Calculated properties

## F_O defect in amorphous InGaZnO4 with a low mass density of 5.24 g cm⁻³, O site, d(O–Ga) = 1.86, 1.90 Å and d(O–Zn) = 2.03, 2.27 Å in the pristine structure
HSE06 (relaxed in HSE06) results
remark: a learned potential made the glass; not checked against measurements; one site in one model; includes a lasting rearrangement of the glass
Fermi level, counted upwards from the conduction band minimum, at which the ion takes two electrons and parts into a neutral O vacancy and a distant ion (charge +1): 0.52 eV